Calculated properties

r2SCAN gives ordered Hf0.5Ti0.5NiSi0.25Ge0.75 [Cm] (remark: doubtful) an electron effective mass of 0.79 m₀.

r²SCAN-L gives a neutral Al monovacancy (VAl) (next to 10 Al and 1 Co) in MnCoAl12 [Amm2] (simulation box of 28 atoms) a mean density of states in a window of roughly ±0.4 eV centred on EF of 0.315 states/eV per atom.

r2SCAN predicts that a (010) slab of Ca2Cu2Sn [C2/c] (11.2 Å thick layer) has a mean density of states in a window of roughly ±0.4 eV centred on EF of 0.397 states/eV per atom.

PBEsol+SOC predicts that LaPd2Rh2Hg [Imm2] (remark: doubtful: it includes the strain energy of another functional's geometry) has a mixing enthalpy with respect to F-43m LaPd4Hg and F-43m LaRh4Hg of 35.12 meV atom⁻¹.

SOGGA predicts that a thin film exposing the (110) face of Y2CuGa (about 7 Å thick, with gold in place of the outermost gallium) has a workfunction of 3.33 eV.

HSE06 gives an In atom occupying a Ga lattice site (InGa) in La6AuGa [C2/m] (1 out of 4) (remark: doubtful: the cells may differ in a second way, such as a distortion that only some of them made, so their differences needn't come from the stated change) a ΔE_sub of 0.00 eV.

G0W0+BSE gives a two-dimensional crystal of ordered ScOCl0.5Br0.5 [Pmm2] (1-layer) an electron–hole binding energy of the lowest direct excitonic state of 1.423 eV and a first bright exciton energy EX of 5.842 eV.

BEEF-vdW predicts that In substituting for Al in Sc9ZrAl2 [P4/mmm] (1 in 4) has a ΔE_sub of -0.05 eV.

PBEsol predicts that a (010) slab of Sr2PbSnO6 [P21/c] (11.8 Å thick layer) has an EA of 5.26 eV.

GAM gives the (010) surface of Cu2GeS2Se [Imm2] (11.2 Å film) a calculated min. direct gap of 0.221 eV.

PBEsol predicts that a thin film exposing the (100) face of BaCoSi2 (~10 Å thick, indexed on the ordered crystal's axes, outermost Ba replaced by Sr) has an average distance from each atom to its closest neighbor of 2.511 Å, a z_max − z_min of the atomic positions of 8.143 Å and a nearest-neighbour separation between a substitutional atom and the host film of 3.213 Å.

HSE06 predicts that a thin film exposing the (10-10) face of Fe6Co5Ni (~10 Å thick ({211} of the parent cubic lattice), outermost Fe replaced by Ru) has a calculated E_gap of 0.00 eV.

MACE-MPA-0 (machine-learned potential) gives a neutral Sc interstitial (Sc_i) in ScPd5Si [P4/mmm] (28-atom simulation cell, with respect to the elemental phases) a formation energy E_f of -0.61 eV.

PBEsol predicts that the (110) surface of NbRh2Al3 [P4/mmm] (6.2 Å film) has a workfunction of 4.55 eV.

HSE12s+SOC gives the (10-10) surface of Rb2LiRhBr6 [P-3m1] (18.9 Å film) a valence band maximum below the vacuum level of 6.51 eV.

HSE03 gives a Mn atom occupying a Cu lattice site (MnCu) in HfPt6Cu [P4/mmm] (1 out of 4) (remark: doubtful) a total magnetization of the cell of 4.82 μ_B.

optB86b-vdW predicts that a thin film exposing the (010) face of AlCu (~8 Å thick, indexed on the ordered crystal's axes, outermost Al replaced by In) has a workfunction of 4.40 eV.

r2SCAN predicts that a Ta atom occupying a Ca lattice site (TaCa) in CaRh3Sn2 [P6mm] (1 out of 6) has an a of 5.727 Å, a unit-cell edge length c of 4.174 Å, an average nearest-neighbor distance at the 6-coordinate dopant site of 2.698 Å and a ΔV/V (per-atom volumes) of -0.760 %.

LDA+U predicts that a neutral O monovacancy (v_O) (2-fold site) in PbVO3Cl [Pnma] (simulation box of 48 atoms) has a total magnetization of the cell of 2 μ_B and a maximum site-projected spin moment of 0.514 μ_B.

SevenNet-l3i5 (machine-learned potential) predicts that a Ni atom occupying a Pt lattice site (NiPt) in MgPt2Zn2Ga2 [R-3m] (1 out of 8) has a ΔE_sub of 1.03 eV.

PBEsol gives the (001) surface of KInS [Cmcm] (6.0 Å film) a valence band maximum below the vacuum level of 3.94 eV.

rVV10 predicts that a neutral Sb monovacancy (VSb) (site 1 of 2) in MgSb4Te7 [P-3m1] (48-atom simulation cell, with respect to the elemental phases) has a formation energy E_f of 1.81 eV.

MACE-MPA-0 (machine-learned potential) predicts that a neutral Ba monovacancy (VBa) in Ba2TiRuO6 [I4/mmm] (30-atom simulation cell, with respect to the elemental phases) has a formation energy E_f of 6.09 eV.

PET-OMat-S+D3(BJ) (machine-learned potential) gives ordered PtI1.5BrCl0.5 [P1] a cell volume per atom of 29.5 Å³ per atom.